When the (10-10) surface plane of hexagonal CrNi5 (P-62m) (thickness t = 11.0 Å) is calculated with DFT-r2SCAN (remark: doubtful), the work function is 4.3 eV. We ran r2SCAN+SOC on Hf-site Mo (Mo_Hf) in hexagonal CaHfCu4Al2 (P-6m2) (substituted fraction x = 1/4) and found that its substitution energy is 1.8 eV. When a sheet of Cr3CoTe8 (C2/m) (1 layer) is calculated with rVV10, the energy of formation is 0.0 eV per atom. When a neutral Sr vacancy in SrMoF6 (Fm-3m) (32-atom cell) is calculated with r2SCAN+rVV10, the spin polarisation near the Fermi level is 99.76 %, the net spin moment of the cell is 6 μB and the largest spin moment on one atom is 1.381 μB. We ran optB88-vdW on the (001) surface plane of monoclinic CoCu2 (P2/m) (thickness t = 18.5 Å) and found that its work function is 5.1 eV. We ran DFT-PBEsol on the (10-10) surface of α-NiS (P63/mmc) (8.8 Å film) and found that its work function is 5.4 eV. We ran SCAN+rVV10 on La-site Y (Y_La) in cubic La3CSb (Pm-3m) (substituted fraction x = 1/24) and found that its density of states within about 0.4 eV of the Fermi level is 0.665 states/eV per atom. We ran DFT (LDA) on tetragonal CaZn11 (I4_1/amd) (remark: doubtful: it includes the strain energy of another functional's geometry) and found that its energy of formation is -0.2 eV per atom. When the (10-11) surface of Cu3Si2 (R-3m) (6.9 Å film) is calculated with DFT-r2SCAN, the mean distance to the nearest neighbour is 2.400 Å, the distance between the film's outermost nuclei is 6.341 Å and the shortest distance between two atoms is 2.374 Å. We ran DFT-PBEsol on the (010) surface of La3Bi2Te (Immm) (9.8 Å film) and found that its surface energy is 0.5 J/m². We ran DFT-r2SCAN on the (010) surface plane of monoclinic Y2ScAlO6 (P2_1/c) (thickness t = 5.5 Å) and found that its ionization potential is 6.0 eV. We ran DFT-r2SCAN on monoclinic Pt2Fe3Si2 (C2/m) and found that its density of states within about 0.4 eV of the Fermi level is 0.471 states/eV per atom, its spin polarisation near the Fermi level is -34.47 %, its shear modulus (Hill average) is 56.07 GPa, its Young's modulus (Hill average) is 152.2 GPa, its largest spin moment on one atom is 2.759 μB and its Poisson's ratio (Hill average) is 0.357.